DFT results

We ran r2SCAN on LaIr$_{2}$Si$_{4}$ (Pnma) and found that its real dielectric function ε$_{1}$(633 nm) is 13 and its imaginary part of the dielectric constant at a wavelength of 633 nm is 15.
When HfTeSe (P2$_{1}$/m) is calculated with r2SCAN+rVV10, the real dielectric function ε$_{1}$(633 nm) is 5.4 and the imaginary part of the dielectric constant at a wavelength of 633 nm is 21.